Calculated properties

r²SCAN predicts that Hf<sub>2</sub>Ti<sub>3</sub>Pt (R-3m) has an energy of formation of -0.48 eV/atom.
MACE-MPA-0 (machine-learned potential) predicts that Mg<sub>6</sub>InSn (P-6m2) has an energy of formation of -0.10 eV/atom.
AM05 gives SnCd<sub>4</sub>Se<sub>2</sub>Te<sub>3</sub> (R3m) (remark: doubtful: it includes the strain energy of another functional's geometry) an energy of formation of -0.36 eV/atom.
rev-vdW-DF2 predicts that Ti<sub>2</sub>Sn<sub>2</sub>PtS<sub>10</sub> (P-3m1) (remark: doubtful: it includes the strain energy of another functional's geometry) has an energy of formation of -0.87 eV/atom.
r2SCAN+D3(BJ) predicts that Hf<sub>2</sub>SeS<sub>3</sub> (P-3m1) has an energy of formation of -1.80 eV/atom.
r²SCAN predicts that MgCu<sub>2</sub>O<sub>4</sub> (I4<sub>1</sub>/a) has an energy of formation of -1.28 eV/atom.
GGA-PBEsol gives Ir2BiSbP2 (P21) an energy of formation of -0.50 eV/atom.
r²SCAN gives Co<sub>2</sub>Sn<sub>2</sub>Ge (P-3m1) an energy of formation of 0.15 eV/atom.
LDA predicts that LaIr<sub>5</sub>Al<sub>2</sub> (I4/mmm) (remark: doubtful: it includes the strain energy of another functional's geometry) has an energy of formation of -0.53 eV/atom.
LAK predicts that ScTi<sub>5</sub> (P-62m) has an energy of formation of 0.03 eV/atom.
GGA-PBEsol predicts that In<sub>4</sub>Ga<sub>2</sub>Sb<sub>3</sub>As<sub>3</sub> (P3m1) has an energy of formation of -0.11 eV/atom.
rSCAN gives RhPt (R-3m) an energy of formation of 0.00 eV/atom.
r2SCAN+SOC gives Ba<sub>2</sub>CdAs<sub>2</sub> (Cmc2<sub>1</sub>) an energy of formation of -1.17 eV/atom.
GGA-PBEsol gives Mg<sub>2</sub>In (I4/mmm) an energy of formation of -0.07 eV/atom.
MACE-MPA-0 (machine-learned potential) gives Cs<sub>3</sub>TeO<sub>4</sub>H (P-43m) an energy of formation of -1.29 eV/atom.
BLYP gives HfTiRh<sub>6</sub> (P4/mmm) an energy of formation of -0.69 eV/atom.